Simulation summary

Compound & Case & Method & Remark & ¹¹⁵In quadrupole coupling C_Q (eQV_zz/h) [MHz] & Asymmetry parameter η of the electric field gradient tensor \\
\hline
amorphous InGaZnO$_{4}$ (a-InGaZnO$_{4}$) & In atom (neighbours O at 2.02, 2.10, 2.16, 2.17 and 2.22 Å; nearest metal Ga at 2.92 Å; 2.42 Å from the defect) at an O vacancy (charge +2; the missing O was bonded to 3 In and 1 Ga; nearest metals Ga at 2.1 Å, In at 2.3 Å, In at 2.4 Å, In at 2.5 Å and Zn at 3.1 Å) & r²SCAN & such values missed their lab check, which had only other elements; a learned potential made the glass; includes a lasting rearrangement of the glass; the sign means little, as η is near 1 & -179 & 0.98 \\